Simulation summary

β-Si3N4(0001) with 6.0 F and 6.0 NH per nm², etch step (*N)2SiF2 + COF2(g) → (*N)SiF3 + *N(COF) (COF2 breaking the Si-N back bond; once the site has reacted with 1 HF; the site also has a dative bond to *NH2), 1.50 nm² cell by r2SCAN+rVV10 (remark: charges from the smooth valence density) => net charge of the gas-derived atoms at the transition state from Bader analysis -0.42 e, net Bader charge on the atoms originating from the gas, with the products adsorbed -0.56 e